DFT results

Calculations on Nb substituting for Rh at the Σ3 (111)[1-10] symmetric tilt grain boundary in RhAl with the CsCl structure (area per solute atom of 0.61 nm²) with RPBE (remark: not checked against measurements) yield an energy change on moving the solute from a substitutional site in bulk RhAl to the most stable segregation site of -1.48 eV.